Computed values

compound & symmetry & system & method & remark & result \\
\hline
Ni0.75Sn0.25O & P1 & random alloy & r2SCAN+U & The cell didn't keep the structure that is given, since its atoms moved up to 2.6 Å from their sites and it was strained by 18%, so its values are those of a distorted form & mean magnitude of m$_{s}$(Ni) inside atomic spheres 1.58 μB \\
V$_{0.375}$Mg$_{0.625}$S & Fm-3m, #225 & disordered solid solution & r²SCAN & - & mean magnitude of m$_{s}$(V) inside atomic spheres 2.42 μB \\
SrCo$_{0.5}$Mo$_{0.5}$O$_{3}$ & Pm-3m, #221 & disordered solid solution & r2SCAN+U & - & mean magnitude of m$_{s}$(Co) inside atomic spheres 2.37 μB; mean magnitude of m$_{s}$(Mo) inside atomic spheres 0.19 μB \\
Mg$_{0.333}$Ni$_{0.667}$Ta$_{2}$O$_{6}$ & P4$_{2}$/mnm, #136 & disordered solid solution & r2SCAN+U & - & mean magnitude of m$_{s}$(Ni) inside atomic spheres 1.71 μB \\
Fe$_{0.5}$Ta$_{1.5}$B & I4/mcm, #140 & disordered solid solution & r²SCAN & The cell didn't keep the structure that is given, since the atoms of one kind of site moved 0.27 Å together, so its values are those of a distorted form & mean magnitude of m$_{s}$(Fe) inside atomic spheres 2.43 μB \\
Eu$_{0.5}$Bi$_{0.5}$VO$_{4}$ & I4$_{1}$/amd, #141 & disordered solid solution & r²SCAN & - & mean magnitude of m$_{s}$(Eu) inside atomic spheres 5.94 μB \\
Y$_{0.75}$Gd$_{1.25}$Ti$_{2}$O$_{7}$ & Fd-3m, #227 & disordered solid solution & r²SCAN & - & mean magnitude of m$_{s}$(Gd) inside atomic spheres 6.82 μB \\
RhMn$_{0.75}$In$_{0.25}$ & Pm-3m, #221 & disordered solid solution & r²SCAN & - & mean magnitude of m$_{s}$(Rh) inside atomic spheres 0.14 μB; mean magnitude of m$_{s}$(Mn) inside atomic spheres 3.95 μB \\
Co$_{21}$GaTiB$_{6}$ & Fm-3m, #225 & disordered solid solution & r²SCAN & - & mean magnitude of m$_{s}$(Co) inside atomic spheres 1.38 μB; mean magnitude of m$_{s}$(Ti) inside atomic spheres 0.39 μB; mean magnitude of m$_{s}$(B) inside atomic spheres 0.09 μB \\
Al3.75Fe0.25C3 & R-3m & random alloy & r²SCAN & - & mean magnitude of m$_{s}$(Fe) inside atomic spheres 3.12 μB \\
Ca$_{2}$Ni$_{0.75}$Co$_{0.25}$WO$_{6}$ & P2$_{1}$/c, #14 & disordered solid solution & r2SCAN+U & - & mean magnitude of m$_{s}$(Ni) inside atomic spheres 1.71 μB; mean magnitude of m$_{s}$(Co) inside atomic spheres 2.61 μB \\
Zn$_{0.75}$Co$_{0.25}$TiO$_{3}$ & R-3, #148 & disordered solid solution & r2SCAN+U & - & mean magnitude of m$_{s}$(Co) inside atomic spheres 2.59 μB \\
Cu$_{0.75}$Mg$_{0.25}$WO$_{4}$ & P2/c, #13 & disordered solid solution & r²SCAN & The cell didn't keep the structure that is given, since it was strained by 6%, so its values are those of a distorted form & mean magnitude of m$_{s}$(Cu) inside atomic spheres 0.69 μB \\
Cr$_{0.25}$Bi$_{1.75}$Te$_{3}$ & R-3m, #166 & disordered solid solution & r2SCAN+rVV10 & - & mean magnitude of m$_{s}$(Cr) inside atomic spheres 3.24 μB \\
MgVCrO$_{4}$ & I4$_{1}$/a, #88 & disordered solid solution & r2SCAN+U & - & mean magnitude of m$_{s}$(Cr) inside atomic spheres 2.43 μB; mean magnitude of m$_{s}$(V) inside atomic spheres 1.51 μB \\
LaTi$_{1.5}$Cr$_{0.5}$Al$_{20}$ & Fd-3m, #227 & disordered solid solution & r²SCAN & - & mean magnitude of m$_{s}$(Cr) inside atomic spheres 1.46 μB \\
BaZr$_{0.75}$Mo$_{0.25}$O$_{3}$ & Pm-3m, #221 & disordered solid solution & r2SCAN+U & - & mean magnitude of m$_{s}$(Mo) inside atomic spheres 1.08 μB \\
HfCo$_{0.767}$Rh$_{0.233}$ & Pm-3m, #221 & disordered solid solution & r²SCAN & - & mean magnitude of m$_{s}$(Hf) inside atomic spheres 0.11 μB; mean magnitude of m$_{s}$(Co) inside atomic spheres 1.52 μB; mean magnitude of m$_{s}$(Rh) inside atomic spheres 0.32 μB \\
Y$_{1.25}$Gd$_{0.75}$WO$_{6}$ & P2$_{1}$2$_{1}$2$_{1}$, #19 & disordered solid solution & r²SCAN & - & mean magnitude of m$_{s}$(Gd) inside atomic spheres 6.86 μB \\
Pb0.633Cu0.367S & Fm-3m & random alloy & r2SCAN+rVV10 & The cell didn't keep the structure that is given, since its atoms moved up to 2.2 Å from their sites and it was strained by 5%, so its values are those of a distorted form & mean magnitude of m$_{s}$(Cu) inside atomic spheres 0.11 μB \\
CaRu$_{0.25}$Sn$_{0.75}$O$_{3}$ & Pnma, #62 & disordered solid solution & r²SCAN & - & mean magnitude of m$_{s}$(Ru) inside atomic spheres 1.14 μB \\
Ba$_{5}$V$_{2.5}$Co$_{2.5}$O$_{14}$ & C2/m, #12 & disordered solid solution & r2SCAN+U & - & mean magnitude of m$_{s}$(Co) inside atomic spheres 1.17 μB; mean magnitude of m$_{s}$(V) inside atomic spheres 0.46 μB \\
Cr$_{0.75}$Bi$_{1.25}$S$_{3}$ & P1, #1 & disordered solid solution & r2SCAN+rVV10 & The cell didn't keep the structure that is given, since its atoms moved up to 1.3 Å from their sites, so its values are those of a distorted form & mean magnitude of m$_{s}$(Cr) inside atomic spheres 2.78 μB \\
Co$_{0.254}$Ni$_{0.746}$ & Fm-3m, #225 & disordered solid solution & r²SCAN & - & mean magnitude of m$_{s}$(Ni) inside atomic spheres 0.79 μB; mean magnitude of m$_{s}$(Co) inside atomic spheres 2.00 μB \\
GdCr$_{0.5}$V$_{0.5}$O$_{3}$ & Pnma, #62 & disordered solid solution & r2SCAN+U & - & mean magnitude of m$_{s}$(Gd) inside atomic spheres 6.84 μB; mean magnitude of m$_{s}$(Cr) inside atomic spheres 2.42 μB; mean magnitude of m$_{s}$(V) inside atomic spheres 1.50 μB \\
Sr$_{2}$V$_{0.25}$Sn$_{0.75}$O$_{4}$ & I4/mmm, #139 & disordered solid solution & r2SCAN+U & - & mean magnitude of m$_{s}$(V) inside atomic spheres 0.79 μB \\
Ir$_{0.254}$Ni$_{0.746}$ & Fm-3m, #225 & disordered solid solution & r²SCAN & - & mean magnitude of m$_{s}$(Ni) inside atomic spheres 0.80 μB; mean magnitude of m$_{s}$(Ir) inside atomic spheres 0.46 μB \\
Mn$_{0.5}$Fe$_{0.5}$Al$_{6}$ & Cmcm, #63 & disordered solid solution & r²SCAN & - & mean magnitude of m$_{s}$(Fe) inside atomic spheres 0.45 μB; mean magnitude of m$_{s}$(Mn) inside atomic spheres 1.29 μB \\
MnIr$_{0.75}$Pt$_{0.25}$ & P4/mmm, #123 & disordered solid solution & r²SCAN & - & mean magnitude of m$_{s}$(Mn) inside atomic spheres 3.59 μB \\
CoZr$_{1.5}$Sn$_{0.5}$ & I4/mcm, #140 & disordered solid solution & r²SCAN & - & mean magnitude of m$_{s}$(Co) inside atomic spheres 0.83 μB; mean magnitude of m$_{s}$(Zr) inside atomic spheres 0.06 μB \\
Ta$_{0.75}$Sc$_{0.25}$CoGe & Pnma, #62 & disordered solid solution & r²SCAN & - & mean magnitude of m$_{s}$(Co) inside atomic spheres 0.66 μB \\